We ran optB88-vdW on hafnium substituting for tantalum in TaW$_7$ intermetallic [#200] (1 in 8) (remark: doubtful: it includes the strain energy of another functional's geometry) and found that its substitution energy is 0.6 eV.
When Ti$_4$MoNi intermetallic [#123] is calculated with HSE06, the mean atomic volume is 15 Å^3/atom.
We ran r2SCAN on Ir2Pt [I4/mmm] and found that its a is 2.734 angstrom, its lattice constant c is 11.71 angstrom, its density is 21.98 g cm⁻³, its mean nearest-neighbour distance is 2.681 angstrom and its shortest interatomic distance is 2.655 angstrom.
We ran PBEsol on Bi substituting for P in K2BaMgP2O8 [P-3m1] (1 in 6) and found that its substitution energy is 8.5 eV.
We ran r2SCAN on the (1 0 0) surface plane of PtZn$_3$ intermetallic [#139] (3.8 Å film) and found that its surface energy is 1.1 J/m2.
We ran r2SCAN on the (0 1 0) surface plane of barium strontium chromium oxide BaSrCrO$_4$ [#11] (11.5 Å film) and found that its max. atomic spin moment m$_s$ is 1.571 μB.
When a neutral silicon vacancy in barium gallium silicide BaGa$_2$Si$_2$ [#63] (30-atom cell) is calculated with PBEsol, the density of states within about 0.4 eV of the Fermi energy is 0.275 states/eV per atom.
When Sc$_5$Si$_2$Bi [#69] is calculated with r2SCAN, the a is 10.34 angstrom, the cell parameter along the b axis is 10.35 angstrom and the lattice constant c is 12.74 angstrom.
When the lanthanum palladium arsenide LaPdAs [#63] is calculated with r2SCAN, the bulk modulus B$_0$ is 99 GPa.
We ran PET-MAD-S 1.6+D3(BJ) (machine-learned potential) on InGa$_3$TeSe$_2$S [#6] and found that its mean atomic volume is 26 Å^3/atom.
When sulfur substituting for nitrogen (next to 1 Hf, 1 Ti and 4 Zr) in hafnium zirconium titanium nitride Hf$_2$ZrTiN$_4$ [#99] (1 in 16) is calculated with r²SCAN-L, the density of states within about 0.4 eV of the Fermi energy is 0.385 states/eV per atom.
We ran MACE-MPA-0 (machine-learned potential) on germanium substituting for aluminum (next to 6 Al, 3 Co, 4 Rh and 1 Ru) in RuRh$_2$Co$_2$Al$_5$ intermetallic [#8] (1 in 15) and found that its substitution energy is 1.1 eV.
We ran PBEsol+D3(BJ) on the (1 0 1) surface plane of copper aluminum selenide CuAlSe$_2$ [#84] (16.7 Å film) and found that its E$_{vac}$ − E$_{CBM}$ is 3.6 eV.
We ran PBEsol on the (1 0 0) surface plane of PdCuGa intermetallic [#107] (4.6 Å film) and found that its density of states within about 0.2 eV of the Fermi energy is 0.437 states/eV per atom.
When the (0 1 0) surface plane of barium bismuth oxide Ba$_5$Bi$_2$O$_2$ [#12] (11.1 Å film) is calculated with HISS (remark: doubtful: it includes the strain energy of another functional's geometry), the surface energy is 0.4 J/m2.
We ran LDA on the calcium copper silicide CaCu$_{11}$Si [#2] and found that its density of states within about 0.4 eV of the Fermi energy is 0.316 states/eV per atom.
We ran r²SCAN+SOC on the (1 0 0) surface plane of ZrIn$_2$Ga intermetallic [#139] (8.2 Å film) and found that its workfunction is 4.3 eV.
We ran MACE-MPA-0 (machine-learned potential) on Ga substituting for Pb (site 1 of 3) in Pb3CdSn2Se6 [P1] (1 in 6) and found that its substitution energy is 0.5 eV.
We ran HSE06 on neutral germanium on the manganese site in manganese gallium germanide Mn$_2$Ga$_2$Ge [#164] (30-atom cell) and found that its density of states within about 0.4 eV of the Fermi energy is 0.397 states/eV per atom, its spin polarization around the Fermi energy is -21.44 %, its total magnetization of the cell is 34.2 μB and its max. atomic spin moment m$_s$ is 3.651 μB.
When tellurium substituting for sulfur in scandium indium sulfide ScInS$_2$ [#194] (1 in 16) is calculated with CAM-B3LYP+SOC (remark: doubtful: the cells may differ in a second way, such as a distortion that only some of them made, so their differences needn't come from the stated change), the calculated maximum bandgap in the neighbourhood of the Fermi energy is 3.784 eV and the calculated occupied-unoccupied gap is 3.784 eV.
We ran HSE06 on Cd$_2$Zn$_4$S$_3$Te$_3$ [#156] and found that its calculated maximum bandgap in the neighbourhood of the Fermi energy is 0.801 eV and its calculated occupied-unoccupied gap is 0.801 eV.
When TlPbBr3 [Cmcm] is calculated with LDA, the average electron effective mass is 0.40 m₀.
We ran PBEsol on a neutral Al-on-Cu antisite in IrCu2Al3 [P4/mmm] (24-atom cell, from the pure elements) and found that its ΔE$_f$ is 1.1 eV.
We ran HSE06 on In$_3$AlN$_3$P(0 1 0) surface [#8] (10.7 Å film) and found that its calculated minimum direct energy gap is 1.080 eV.